Calculated properties

formula, symmetry, case, theory, remark, isotropic ⁹¹Zr HFCC [MHz]
alpha-alumina, R-3c, "complex of an interstitial H atom and substitutional Zr on the Al site, charge -1, spin 1/2, about C1 symmetry, nucleus: Zr with 1 H at 1.77 Å and 6 O at 2.07 to 2.22 Å, part of the defect and with the most spin", r²SCAN on HSE06 geometries, "hardly checked against measurements for such a metal; much of the isotropic part may be the PAW potential's error; the isotropic part is numerically unsure by about 3 MHz; the orbital term is left out, and may be large; the isotropic part lacks core polarization; in a test radical the isotropic part was over 25% off the all-electron value", 137
HfZrO4 (HZO), Pc, "substitutional Co on the Hf site, polar orthorhombic phase, Hf and Zr in alternate (001) planes, charge -3, spin 1, about C1 symmetry, nucleus: Zr with 7 O at 1.97 to 2.29 Å, 3.15 Å from the atom with the most spin", DD-PBE0 on HSE06 geometries, hardly checked against measurements for such a metal; the isotropic part is numerically unsure by about 3 MHz; the isotropic part lacks core polarization, -1.93
baddeleyite (zirconia), -, "substitutional Pd on the Zr site, charge -3, spin 1/2, about C1 symmetry, nucleus: Zr with 7 O at 1.96 to 2.31 Å, 3.69 Å from the atom with the most spin", HSE, hardly checked against measurements for such a metal; the isotropic part is numerically unsure by about 3 MHz; the isotropic part lacks core polarization, -2.32
HfO2 (hafnium oxide), Pca2_1, "complex of substitutional Zr on the Hf site and substitutional Ti on the Hf site, charge -1, spin 1/2, about C1 symmetry, nucleus: Zr with 7 O at 2.04 to 2.30 Å, part of the defect, 3.73 Å from the atom with the most spin", HSE, hardly checked against measurements for such a metal; the isotropic part is numerically unsure by about 3 MHz; the electron may be partly the host's own; the isotropic part lacks core polarization, 1.31
ZrSiO4 (zirconium silicate), I4_1/amd, "substitutional F on the O site, charge 0, spin 1/2, about Cs symmetry, nucleus: Zr with 8 O at 2.12 to 2.31 Å, 3.63 Å from the atom with the most spin", r²SCAN on HSE06 geometries, "hardly checked against measurements for such a metal; this charge is never the stable one; much of the isotropic part may be the PAW potential's error; the isotropic part is numerically unsure by about 3 MHz; the orbital term is left out, and may be large; the isotropic part lacks core polarization; in a test radical the isotropic part was over 25% off the all-electron value", -9.41
wurtzite aluminum nitride, -, "complex of substitutional Zr on the Al site and substitutional Zr on the Al site, charge -1, spin 1/2, about Cs symmetry, nucleus: Zr with 5 N at 2.10 to 2.79 Å, part of the defect, 2.79 Å from the atom with the most spin", PBEsol on HSE06 geometries, "hardly checked against measurements for such a metal; much of the isotropic part may be the PAW potential's error; the isotropic part is numerically unsure by about 3 MHz; the orbital term is left out, and may be large; the isotropic part lacks core polarization", -1.26